Calculated properties

We ran r2SCAN on r2SCAN+rVV10 geometries on a C atom (in C3H7Cl2Si; bonded to 3 H and C) of the adsorbed product of the step Si-H* + Si(nPr)Cl3 → Si-Si(nPr)Cl2* + HCl on dimerized Si(100) (2×1) with a monolayer of H, one on each dimer atom (coverage = 0.85/nm2) (remark: the product may have lower forms) and found that its Bader charge of C (ground state) is -0.05 e, its Bader charge of C (with the core hole, counting its charge) is -1.14 e and its adsorbate's gain of Bader electrons with the core hole (which overstates the charge transfer) is 0.23.

When a surface C atom (bonded to 4 H; 2.3 Å below the adsorbate-free surface's top heavy atom) beside reacted atomic H (turned into CH4 (with CH3 from the slab, with no bond to the surface)) on SiO2 (amorphous, Si-CH3 coverage 4.1 nm⁻²) (coverage = 0.69/nm2) is calculated with r2SCAN on r2SCAN+rVV10 geometries (remark: one small patch, and a learned potential made the glass; other products may be lower), the Bader charge of C (ground state) is -0.05 e and the Bader charge of C (with the core hole, counting its charge) is -1.13 e.